compound; system; method; remark; result
amorphous ternary oxide containing indium and gallium in a mole ratio of 1 to 1; "Ga atom (bonded to 4 O; 3.59 Å from the defect) at an O vacancy with one H 2.5 Å away (charge -1; as H on metal; the missing O was bonded to 3 In; the metals nearest to the vacant site are In at 1.6 Å, In at 1.9 Å, In at 2.2 Å, Ga at 3.2 Å and In at 3.5 Å)"; LAK on r2SCAN geometries; "such values missed their lab check; a learned potential made the glass; metals trap two of the electrons, and in HSE06 such forms are almost never as stable as charge +1"; ⁷¹Ga NMR quadrupolar coupling parameter C_Q -14.1 MHz
amorphous InGaZnO4 with a low mass density of 5.24 g cm⁻³; "Ga atom (neighbours O at 1.80, 1.80, 1.81 and 1.97 Å; nearest metal In at 3.00 Å; 2.84 Å from the defect) at an O vacancy (charge +2; the missing O was bonded to 1 In and 2 Ga; nearest metals Ga at 2.0 Å, In at 2.6 Å, Zn at 2.8 Å, Ga at 2.8 Å and Ga at 3.2 Å)"; LAK on r2SCAN geometries; "such values missed their lab check; a learned potential made the glass; includes a lasting rearrangement of the glass"; "⁷¹Ga NMR quadrupolar coupling parameter C_Q 31.0 MHz; electric field gradient asymmetry parameter 0.18"